At the rSCAN level, C40 TaSi₂ (P6₄22) (+2% strain applied along the [112̄0] axis) shows a N(E) within ~0.2 eV of E_F of 0.322 states/eV per atom.

At the optB88-vdW level, intermetallic PdAg₂Sn₄ (C2/m) shows a N(E) within ~0.2 eV of E_F of 0.386 states/eV per atom.